{"compound": "unsupported 7-cation-layer ZrO2 (101) slab cleaved from the centrosymmetric orthorhombic Pbcn phase", "system": "bare slab, Miller indices for a 5.0 × 5.6 × 5.2 Å cell", "method": "r²SCAN on r²SCAN+rVV10 geometries", "remark": "not checked against measurements; the Pbcn crystal isn't quite a minimum", "E_surf (mean of both faces) [J/m^2]": 1.52, "excess energy over the monoclinic bulk crystal (space group P21/c) [meV per cation]": 675.6, "absolute difference in E_vac between the top and bottom surfaces [eV]": 0.60}
{"compound": "unsupported 5-cation-layer Hf0.5Zr0.5O2 (011) slab cleaved from the centrosymmetric orthorhombic Pbcn phase", "system": "indexed with a = 4.9 Å, b = 5.7 Å, c = 5.2 Å, alternating Hf/Zr layers, no adsorbates", "method": "LDA on r²SCAN+rVV10 geometries", "remark": "not checked against measurements; it may have no barrier to the lower form; only metastable", "E_surf (mean of both faces) [J/m^2]": 1.90, "excess energy over the monoclinic bulk crystal (space group P21/c) [meV per cation]": 1099.6, "absolute difference in E_vac between the top and bottom surfaces [eV]": 0.27}
{"compound": "isolated HfO2(010) slab of 8 cation layers cleaved from the bulk polar orthorhombic Pmn21 phase", "system": "bare slab, Miller indices for a 3.4 × 5.1 × 3.8 Å cell", "method": "HSE06 on r²SCAN+rVV10 geometries", "remark": "not checked against measurements; it may have no barrier to the lower form; only metastable", "E_surf (mean of both faces) [J/m^2]": 0.80, "excess energy over the monoclinic bulk crystal (space group P21/c) [meV per cation]": 296.3, "absolute difference in E_vac between the top and bottom surfaces [eV]": 0.00}